Calculations on tetragonal Al3PtFeMn (I4/mmm, no. 139) with DFT-PBEsol yield a magnetization M of 0.30 μ_B/atom.
With DFT (LDA), we obtain for monoclinic VZrSe4 (P2/m, no. 10) a magnetization M of 0.18 μ_B/atom.
With DFT (r2SCAN), we obtain for the (110) surface plane of cubic Fe2HfGe (Fm-3m, no. 225) (12.5 Å thin film) (remark: doubtful: the run may have ended in a false, metastable or unconverged electronic or spin state) a magnetization M of 0.99 μ_B/atom.
Calculations on the (110) surface of VIrAl2 (Fm-3m) (4.3 Å film) with HLE17 yield a magnetization M of 0.82 μ_B/atom.
Calculations on Ir4Co6NiPtAl4 (Fmmm) with DFT (r2SCAN) yield a magnetization M of 0.82 μ_B/atom.
With HISS, we obtain for the (10-10) surface plane of hexagonal Fe3Zr2Si (P6_3/mmc, no. 194) (8.5 Å thin film) a magnetization M of 1.13 μ_B/atom.
With DFT (r2SCAN), we obtain for the (001) surface plane of monoclinic NbVO4 (C2/m, no. 12) (12.5 Å thin film) a magnetization M of 0.33 μ_B/atom.
With HSE12s, we obtain for the (010) surface of Sc3CoCu2 (Cmmm) (13.4 Å film) a magnetization M of 0.02 μ_B/atom.
Calculations on the (010) surface plane of wolframite-type nickel tungsten oxide (5.6 Å thin film) with vdW-DF (remark: not the ground state) yield a magnetization M of 0.33 μ_B/atom.
With hybrid DFT (HSE06), we obtain for AlNi6Cu (P4/mmm) a magnetization M of 0.41 μ_B/atom.
With DFT (r2SCAN), we obtain for orthorhombic YNiO3 (yttrium nickelate) (Pnma, no. 62) a magnetization M of 0.20 μ_B/atom.
With DFT (r2SCAN), we obtain for a thin (110)-oriented layer of CoRuY2 (~7 Å thick) a magnetization M of 0.36 μ_B/atom.
Calculations on the (110) surface of TiFe2In (P4/mmm) (8.5 Å film) with DFT (LDA) yield a magnetization M of 0.58 μ_B/atom.
With hybrid DFT (HSE06), we obtain for the (100) surface of FeCo3Pd3 (Imm2) (6.6 Å film) a magnetization M of 1.51 μ_B/atom.
With DFT (r2SCAN), we obtain for the (110) surface plane of tetragonal AlMn2Cr (P4/mmm, no. 123) (6.0 Å thin film) (remark: doubtful) a magnetization M of 0.81 μ_B/atom.
Calculations on cubic Pt5U (F-43m, no. 216) with DFT-PBEsol (remark: doubtful) yield a magnetization M of 0.00 μ_B/atom.
Calculations on the (10-10) surface plane of hexagonal AlNi5 (P-62m, no. 189) (3.7 Å thin film) with r2SCAN+rVV10 yield a magnetization M of 0.52 μ_B/atom.
With MGGAC, we obtain for orthorhombic Pt5Mn (Cmmm, no. 65) a magnetization M of 0.91 μ_B/atom.
With DFT-PBEsol, we obtain for a thin (111)-oriented layer of MoO2 (molybdenum(IV) oxide) (~8 Å thick) a magnetization M of 0.66 μ_B/atom.
Calculations on orthorhombic PtPu2 (Pnma, no. 62) with DFT (LDA) yield a magnetization M of 3.80 μ_B/atom.
Calculations on CsKOs2F12 (R-3m) with DFT-PBEsol yield a magnetization M of 0.38 μ_B/atom.
Calculations on tetragonal FeMn2Hf3 (P4/mmm, no. 123) with vdW-DF2 yield a magnetization M of 0.15 μ_B/atom.
Calculations on tetragonal AlFeMn (P4/nmm, no. 129) with vdW-DF-cx yield a magnetization M of 0.59 μ_B/atom.
With PBEsol+U, we obtain for CmCl3 (P63/m) a magnetization M of 1.75 μ_B/atom.